First-principles data

Within SevenNet-l3i5 (machine-learned potential), cubic Cu3Si4O12 (space group Im-3, no. 204) is found to have an isotropic shear modulus μ (Hill approximation) of 139.1 GPa, a Hill Young's modulus E_H of 345.8 GPa, an elastic tensor component C11 of 395.6 GPa, an elastic tensor component C12 of 138.0 GPa, an elastic tensor component C44 of 146.5 GPa and a VRH Poisson's ratio of 0.243. tetragonal Al4AsPN2 (space group P-42m, no. 111) was studied in PET-OMAD-S (machine-learned potential), where its volume equals 15.2 A^3/atom. Within LDA, trigonal Sn3C (space group P-3m1, no. 164) is found to have a heat of formation of 0.73 eV/atom. trigonal ZnHgSe2 (space group P3m1, no. 156) was studied in TASK, where its electron band mass equals 0.10 m0. hexagonal Ba3BPO3 (space group P63/mmc, no. 194) (+1% biaxial strain parallel to (0001)) was studied in LDA, where its relative permittivity ε_r (electronic contribution, averaged over directions) equals 5.304 and its n_avg (long-wavelength limit, mean over directions) equals 2.303. Within SevenNet-0 (machine-learned potential), KBiHf2O6 (space group Amm2) is found to have a bulk elastic modulus of 133 GPa. Within PBEsol, tetragonal GaSc4Y2N7 (space group I4mm, no. 107) is found to have a volume of 12.0 A^3/atom. Within CHGNet 0.3.0+D3(BJ) (machine-learned potential), orthorhombic TaBiTe4 (space group Pmn21, no. 31) (-0.8% biaxial strain parallel to (001)) is found to have a volume of 29.6 A^3/atom. Within LAK, orthorhombic PbSn2Si (space group Pmm2, no. 25) (+1.5% biaxial strain parallel to (001)) is found to have a volume of 35.4 A^3/atom. trigonal HfWS3Te (space group P3m1, no. 156) (external pressure of 0.5 GPa) was studied in PBE+D3(BJ), where its D(E) averaged from about 0.2 eV below to about 0.2 eV above E_F equals 0.388 states/eV per atom. Within r2SCAN+D3(BJ), monoclinic VO4 (space group C2/c, no. 15) is found to have an average distance from the O site to its first coordination shell of 1.449 Å. Within PBE, rhombohedral Nb2NaKO6 (space group R3, no. 146) is found to have a computed E_gap of 3.95 eV. Within PET-MAD-S 1.6 (machine-learned potential), monoclinic VTaS5 (space group Pm, no. 6) is found to have a volume of 20.9 A^3/atom. Ge5Si3 (space group P3m1) (+0.5% biaxial strain in the (0001) plane) was studied in PBE (remark: without LO-TO splitting), where its highest optical phonon frequency at Γ equals 389 cm-1. orthorhombic ZnMgGeO4 (space group Imma, no. 74) was studied in rigid-ion Morse (force field), where its volume equals 10.3 A^3/atom. Within PBE, orthorhombic NiPtCoFe (space group Pmmm, no. 47) (+1.5% biaxial strain parallel to (001)) is found to have a unit-cell parameter a of 3.699 Å, a unit-cell parameter b of 3.717 Å, a unit-cell parameter c of 3.680 Å, a ρ of 12.09 g/cc, a mean NN distance of 2.609 Å and a shortest Ni–neighbor distance in the first coordination shell of 2.609 Å.